Simulation summary

Crystal & Space group & Theory & DOS at E$_F$ [per eV per atom] \\
\hline
Bi1 Pd6 Y12 & Im$\bar{3}$, No. 204 & r2SCAN & 0.53 \\
Y1 Zn3 Zr1 & Cmcm, No. 63 & r2SCAN & 0.77 \\
In1 Rh8 Sb2 & Immm, No. 71 & r2SCAN & 0.73 \\
Ag6 Sn1 Sr2 & P$\bar{3}$m1, No. 164 & r2SCAN & 0.40 \\
Co1 Cu1 Mn4 S8 & F$\bar{4}$3m, No. 216 & r2SCAN & 0.31 \\
Hg1 S1 Tl2 & R3m, No. 160 & r²SCAN+rVV10 & 0.099 \\
Ca5 Ga1 Pt2 & I4/mcm, No. 140 & r2SCAN & 0.25 \\
Al1 V7 & R$\bar{3}$m, No. 166 & r2SCAN & 1.19 \\
Al1 Au1 Ca1 In1 & Cmc2$_1$, No. 36 & r2SCAN & 0.28 \\
Au7 Ca2 Ga1 & P$\bar{4}$m2, No. 115 & r2SCAN & 0.28 \\
Ag6 Br12 Re1 & R$\bar{3}$, No. 148 & r²SCAN+rVV10 & 0.37 \\
Ac1 Al4 Os1 Si2 & P4/mmm, No. 123 & r2SCAN & 0.35 \\
Sc3Mg3Pd2Pt & P-62m & r2SCAN & 0.70 \\
Cu3 Sc1 Y1 & Cmcm, No. 63 & r2SCAN & 0.68 \\
Al1 Nb1 Ni6 & P4/mmm, No. 123 & r2SCAN & 0.15 \\
cobalt digermanide & C2/m, No. 12 & r2SCAN & 0.50 \\